compound; system; method; remark; BE(C 1s) relative to E_vac of the surface prior to adsorption (single-line experimental calibration) [eV]
OH-terminated amorphous HfO2 (6.7 OH nm⁻²); C atom (bonded to 3 H and O) of intact adsorbed MeOH, at a coverage of 0.84/nm²; r2SCAN ΔSCF on r2SCAN+rVV10 geometries; "its lab check passed, but had no case like this; one small patch, and a learned potential made the glass"; 291.25